Calculated properties

When Zr₂Ga in I4/mcm is calculated with DFT (PBE), the electronic DOS in a window of about ±0.4 eV centered on the Fermi energy is 1.024 states/eV per atom.

We ran r2SCAN+rVV10 on MnP-type PtGe in Pnma and found that its electronic DOS in a window of about ±0.4 eV centered on the Fermi energy is 0.245 states/eV per atom.

When the (11-20) surface of breithauptite (NiSb) in P63/mmc (7.8 Å film) is calculated with DFT (PBEsol), the electronic DOS in a window of about ±0.4 eV centered on the Fermi energy is 0.608 states/eV per atom.

We ran DFT (r2SCAN) on P_N (site 4 of 4) in HfZr₄CN₄ in R3m (25% P doping) and found that its electronic DOS in a window of about ±0.4 eV centered on the Fermi energy is 0.306 states/eV per atom.

When a neutral Si interstitial in SnSi3Ge4 in P3m1 (32-atom cell) is calculated with r2SCAN+rVV10, the electronic DOS in a window of about ±0.4 eV centered on the Fermi energy is 0.102 states/eV per atom.

We ran DFT (PBEsol) on a neutral Sc vacancy in ScCu2N2I in P-6m2 (24-atom cell) (remark: doubtful: a reported test of magnetic order or of stability may not show what is said of it) and found that its electronic DOS in a window of about ±0.4 eV centered on the Fermi energy is 0.523 states/eV per atom.

When Mn3Co2IrGe6 in Cmmm is calculated with RPBE, the electronic DOS in a window of about ±0.4 eV centered on the Fermi energy is 0.600 states/eV per atom, the electron spin polarization in an energy window around EF is -0.26 % and the maximum site-projected spin moment is 2.030 μB.

We ran PBE+D3(BJ) on V_Sn⁰ in TaSnS₄ in P3̄m1 (supercell size: 24 atoms) and found that its electronic DOS in a window of about ±0.4 eV centered on the Fermi energy is 0.640 states/eV per atom.

When Oᵢ⁰ in Ta₂WMoAl₁₂ in Pmmm (supercell size: 32 atoms) is calculated with LAK (remark: doubtful), the electronic DOS in a window of about ±0.4 eV centered on the Fermi energy is 0.322 states/eV per atom.

When TiNbCN in P4/mmm is calculated with DFT (PBE), the electronic DOS in a window of about ±0.4 eV centered on the Fermi energy is 0.388 states/eV per atom.

When Ti substituting for Ta in VTaC2 in P4/mmm (1 in 8) is calculated with DFT (PBE), the electronic DOS in a window of about ±0.4 eV centered on the Fermi energy is 0.481 states/eV per atom.

We ran DFT (LDA) on Sb substituting for Te in CoNiTe2 in P-3m1 (5.56% Sb) and found that its electronic DOS in a window of about ±0.4 eV centered on the Fermi energy is 0.829 states/eV per atom.